First-principles data

When Zn$_{8}$Pt$_{3}$Sr$_{3}$ (Immm, #71) is calculated with DFT-r2SCAN, the width of hyperbolic range is 0.00 eV and the mean interband ε2 from 800 to 2500 nm is 33.
We ran DFT-r2SCAN on PtMo$_{4}$Nb$_{5}$ (P4/mmm, #123) and found that its width of hyperbolic range is 0.00 eV and its mean interband ε2 from 800 to 2500 nm is 67.